Crystal & Symmetry & Functional & Remark & net magnetization [μB/atom] \\
\hline
HgZn$_{6}$O$_{7}$ & P6$_{3}$ & r2SCAN+rVV10 & - & 0.00 \\
hexagonal Nd(OH)$_{3}$ & - & r2SCAN & 4f moments left out & 0.00 \\
Ta2Ga2N & P63/mmc & r2SCAN & - & 0.00 \\
SrGeSF & R$\bar{3}$m & r2SCAN & - & 0.00 \\